Simulation summary

| Formula | Symmetry | Case | Method | DOS near EF (about ±0.4 eV) [states/eV per atom] |
|---|---|---|---|---|
| WHfCN | P3m1 | neutral N vacancy, 36-atom supercell | RPBE | 0.399 |
| Si3C | P3m1 | neutral O interstitial, 36-atom cell | DFT-LDA | 0.206 |
| ordered Ga0.5Al1.5NAs | R3m | neutral Al-on-Ga antisite, 32-atom supercell | GGA-PBEsol | 0.163 |
| Hf3ZrN4 | I4/mmm | neutral C interstitial, 32-atom cell | WC | 0.282 |